Simulation summary

Formula  Symmetry  Case  Theory  Remark  Result
orthorhombic intermetallic Ta2MnVPt4  Cmmm, #65  -  HSE06  -  calculated electronic band gap 0.00 eV
orthorhombic Cd2GaPN4  Pmn2_1, #31  lattice fixed to that of Cd2InPN4  r2SCAN  without LO-TO splitting  highest-frequency Γ mode without LO–TO splitting 850 cm⁻¹
cubic gold nickel antimonide (AuNiSb)  F-43m, #216  -  HSE06  -  B_0 123 GPa
cubic intermetallic ScNiSn  F-43m, #216  -  HSE06  -  calculated electronic band gap 0.00 eV